| crystal | system | method | QTAIM (Bader) charge of the reacting P atom at the transition state [e] | QTAIM (Bader) charge of the reacting As atom at the transition state [e] | QTAIM (Bader) charge of the reacting H atom at the transition state [e] |
|---|---|---|---|---|---|
| otherwise clean GaP(110) | reaction AsHC(CH3)3* → AsH* + H* + CH2C(CH3)2(g) (β-hydride elimination; the group's β H atom goes to a surface P atom that is bonded to its site) at two bonded surface atoms (Ga-AsHC(CH3)3 and P-H), 1.25 nm² cell | r2SCAN+rVV10 | -0.76 | -0.21 | 0.15 |